DFT results

We ran HSE06 on the point defect V_C in C (Fd-3m) (charge -1, spin 3/2, about Td symmetry, nucleus: C with 4 C at 1.50 to 1.55 Å, 1.5 Å from the atom with the most spin, mean of 12 alike) and found that its A_iso(¹³C) is -5.90 MHz, its b(¹³C) (where A∥ = a + 2b) is 0.75 MHz, its spin density integrated over the atom's Voronoi cell is 0.000 electrons, its net s-electron spin within the atom's projector augmented-wave sphere is -0.003 electrons and its p-orbital spin population in the atom's PAW sphere is -0.010 electrons.

We ran PBEsol on HSE06 geometries on the N_C–N_i complex in 4H-SiC (P6_3mc) (4H polytype, charge +1, spin 1/2, on the quasi-cubic site of C, about Cs symmetry, nucleus: C with 1 N at 1.38 Å and 2 Si at 1.80 Å, with the most spin) and found that its A_iso(¹³C) is 45.8 MHz, its b(¹³C) (where A∥ = a + 2b) is 56.7 MHz and its spin density integrated over the atom's Voronoi cell is 0.588 electrons.